DFT results

compound	symmetry	theory	result
K2BC3N3	Fdd2	r2SCAN + spin-orbit coupling	spin-orbit-induced spin splitting in the valence band 0.00 meV; energy separation of the spin-split conduction bands 0.00 meV
NiK2S2	Immm	r2SCAN + spin-orbit coupling	spin-orbit-induced spin splitting in the valence band 0.00 meV; α (VB spin splitting) 0.00 eV Å; energy separation of the spin-split conduction bands 0.00 meV; conduction-band spin-splitting coefficient α 0.00 eV Å
CaO2	I4/mmm	r2SCAN + spin-orbit coupling	spin-orbit-induced spin splitting in the valence band 0.00 meV; α (VB spin splitting) 0.00 eV Å; energy separation of the spin-split conduction bands 0.00 meV; conduction-band spin-splitting coefficient α 0.00 eV Å
NbRb2SCl5	I4mm	r2SCAN + spin-orbit coupling	spin-orbit-induced spin splitting in the valence band 0.00 meV; energy separation of the spin-split conduction bands 0.00 meV